PBEsol+DMFT predicts that cubic Co3Ni (Pm-3m) (at 3 GPa) has a largest long-lived d-shell local moment in the paramagnetic state of 0.915 μB, a largest instantaneous d-shell moment m_inst of 1.648 μB and a quasiparticle mass enhancement 1/Z of 2.517.

PBEsol+DMFT gives HfZrMo2 (Fm-3m) a largest long-lived d-shell local moment in the paramagnetic state of 0.295 μB, a largest instantaneous d-shell moment m_inst of 1.810 μB and a quasiparticle mass enhancement 1/Z of 1.138.

PBEsol+DMFT predicts that hexagonal ZrNi6Si4 (P-6m2) has a largest long-lived d-shell local moment in the paramagnetic state of 0.066 μB, a largest instantaneous d-shell moment m_inst of 0.979 μB and a quasiparticle mass enhancement 1/Z of 1.175.

PBEsol+DMFT predicts that orthorhombic Co3Al2Ge (Cmmm) has a largest long-lived d-shell local moment in the paramagnetic state of 0.300 μB, a largest instantaneous d-shell moment m_inst of 1.348 μB and a quasiparticle mass enhancement 1/Z of 1.601.

PBEsol+DMFT predicts that MnRh2Al (Fm-3m) has a largest long-lived d-shell local moment in the paramagnetic state of 3.881 μB and a largest instantaneous d-shell moment m_inst of 4.000 μB.

PBEsol+DMFT gives cubic NbN (Fm-3m) a largest long-lived d-shell local moment in the paramagnetic state of 0.114 μB, a largest instantaneous d-shell moment m_inst of 1.592 μB and a quasiparticle mass enhancement 1/Z of 1.114.

PBEsol+DMFT predicts that orthorhombic Fe3Ni3Ga2 (Fmmm) has a largest long-lived d-shell local moment in the paramagnetic state of 2.308 μB and a largest instantaneous d-shell moment m_inst of 2.588 μB.

PBEsol+DMFT gives Ta2WTi (Fm-3m) a largest long-lived d-shell local moment in the paramagnetic state of 0.316 μB, a largest instantaneous d-shell moment m_inst of 1.643 μB and a quasiparticle mass enhancement 1/Z of 1.115.